We ran LDA on a 4-layer WS2 slab with stacking order AbA-CaC-AbA-BcB (sites lettered from the bottom, anions in capitals) (remark: not checked against measurements; the LDA lacks long-range dispersion) and found that its binding energy per interface between layers is 12.09 meV/Å².

When a 5-layer stack of MoS2 in AbA CaC AcA CaC AcA stacking (sites lettered from the bottom, anions in capitals) is calculated with r2SCAN+rVV10 (remark: not checked against measurements), the binding energy per interface between layers is 22.30 meV/Å², the electrostatic potential difference (vacuum above minus vacuum below) is 55.9 mV and the out-of-plane polarization P_2D (positive upward) is 0.495 pC/m.

When a 4-layer stack of WSe2 in AbA CaC AbA BaB stacking (sites lettered from the bottom, anions in capitals) is calculated with LDA (remark: not checked against measurements; the LDA lacks long-range dispersion), the binding energy per interface between layers is 12.78 meV/Å².